DFT results

## RbFeGaF$_{6}$ in P312, #149, +3.6% shear deformation between [0001] and [1-100]
rSCAN results
total magnetic moment per atom: 0.44 μ_B/atom

## Sn$_{13}$C in Imm2, #44
PET-OMAD-S (machine-learned potential) results
incompressibility: 44 GPa

## ScNi$_{3}$Si$_{2}$ in P6/mmm, #191, keeping the YNi$_{3}$Si$_{2}$ lattice
DFT-PBEsol results
calculated band-gap energy: 0.00 eV

## Sc$_{4}$FeAl$_{3}$ in P4/mmm, #123
DFT-PBEsol results
N(E) within ~0.2 eV of E$_{F}$: 0.371 states/eV per atom

## La$_{2}$Zr$_{2}$S$_{7}$ in Fd-3m, #227
SevenNet-l3i5 (machine-learned potential) results
lowest optical-branch frequency at the BZ center (negative for an imaginary mode): 26.87 cm^-1

## Hf$_{3}$Zr$_{3}$GeSi$_{2}$ in P-62m, #189, +1.5% (11-20) biaxial strain
PET-OMat-S (machine-learned potential) results
mean atomic volume: 19.9 Å3/atom

## SeOCl$_{2}$ in P2$_{1}$/m, #11
r²SCAN+D3(BJ) results
mean atomic volume: 24.5 Å3/atom

## Ti$_{3}$Co$_{2}$Au$_{3}$ in P-62m, #189, under 4 GPa
PET-OMAD-S (machine-learned potential) results
mean atomic volume: 14.2 Å3/atom

## TaV2Ge2 in P4/mbm, +2% uniaxial strain along [100]
LAK results
N(E) within ~0.2 eV of E$_{F}$: 0.627 states/eV per atom
energy difference ΔE with respect to the unstrained lattice: -1.872 meV atom⁻¹
uniaxial stress (tension positive): 0.727 GPa

## Au$_{15}$AgSn$_{4}$ in P4/mmm, #123
SG4 results
formation energy: -0.06 eV atom⁻¹

## In$_{4}$Sb in P-3m1, #164
PET-MAD-S 1.6 (machine-learned potential) results
lowest optical-branch frequency at the BZ center (negative for an imaginary mode): -26.45 cm^-1

## Ti$_{2}$RhNiAg$_{2}$Al$_{2}$ in Fmm2, #42
DFT-HSE06 results
N(E) within ~0.4 eV of E$_{F}$: 0.394 states/eV per atom

## holmium oxide fluoride in R-3m, #166
SevenNet-0 (machine-learned potential) results
mean atomic volume: 13.2 Å3/atom

## CaSnS3 in Cmcm
DFT-r2SCAN results
incompressibility: 66 GPa

## W$_{4}$ReMo$_{3}$Sn$_{4}$ in Amm2, #38, -1.5% (100) biaxial strain
DFT-HSE06 results
calculated band-gap energy: 0.00 eV

## Zr$_{3}$TaAl$_{2}$C$_{2}$ in P-3m1, #164
SevenNet-l3i5 (machine-learned potential) results
Hill shear modulus: 63.02 GPa
Young's modulus E in the Hill approximation: 163.2 GPa
C$_{11}$: 213.5 GPa
C$_{12}$: 96.55 GPa
C$_{13}$: 92.24 GPa
C$_{33}$: 206.1 GPa

## Lu$_{4}$AsTe$_{3}$ in Cmmm, #65
WC results
N(E) within ~0.2 eV of E$_{F}$: 0.403 states/eV per atom

## ordered PbS$_{0.5}$Se$_{0.5}$ in R3m, #160
DFT (LDA) results
remark: without LO-TO splitting
highest phonon wavenumber at q = 0 (without LO–TO splitting): 201 cm^-1

## Rb3ReO4 in Imm2, +2.4% uniaxial strain along [001]
DFT-PBEsol results
mean atomic volume: 22.1 Å3/atom

## In4GaAs3Sb2 in Imm2, +0.75% biaxial strain in the (010) plane
PET-OMat-S (machine-learned potential) results
mean atomic volume: 25.3 Å3/atom

## LaFeSi$_{3}$ in I4mm, #107, uniaxially strained by -3% along [110]
MS-PBEl results
N(E) within ~0.2 eV of E$_{F}$: 0.438 states/eV per atom
energy difference ΔE with respect to the unstrained lattice: 9.261 meV atom⁻¹
uniaxial stress (tension positive): -6.015 GPa

## BaHg$_{2}$Bi$_{4}$ in Cmmm, #65
rev-vdW-DF2 results
remark: doubtful
N(E) within ~0.2 eV of E$_{F}$: 0.489 states/eV per atom

## Pt$_{4}$Ag$_{3}$Sn in I4/mmm, #139, -1.2% (110) biaxial strain
DFT-HSE06 results
calculated band-gap energy: 0.00 eV

## TaPt$_{6}$Sn in P4/mmm, #123
DFT-r2SCAN results
incompressibility: 237 GPa

## HfTi$_{3}$SiC$_{2}$ in Cmcm, #63
MACE-MPA-0 (machine-learned potential) results
mean atomic volume: 13.4 Å3/atom

## FeAu$_{2}$In in Pmmm, #47, uniaxially strained by +1.5% along [100]
PET-OMat-S (machine-learned potential) results
energy difference ΔE with respect to the unstrained lattice: 0.851 meV atom⁻¹
uniaxial stress (tension positive): 1.118 GPa

## CdSbSe$_{2}$Cl in C2/m, #12
DFT-PBEsol results
lowest optical-branch frequency at the BZ center (negative for an imaginary mode): 31.77 cm^-1

## Ti$_{4}$PbSiN$_{2}$ in P2/m, #10
DFT-r2SCAN results
lowest optical-branch frequency at the BZ center (negative for an imaginary mode): -37.77 cm^-1

## CrMoP$_{2}$ in P-3m1, #164
DFT-HSE06 results
N(E) within ~0.4 eV of E$_{F}$: 0.318 states/eV per atom

## full-Heusler TiRu$_{2}$Al
DFT (LDA) results
mean atomic volume: 13.4 Å3/atom

## dry ice (carbon dioxide), under 1 GPa
DFT (LDA) results
remark: doubtful: the pseudopotential, basis or grid may have caused an error
calculated smallest direct gap: 7.652 eV

## AgCN in P6mm
DFT (LDA) results
CBM effective mass: 0.43 m₀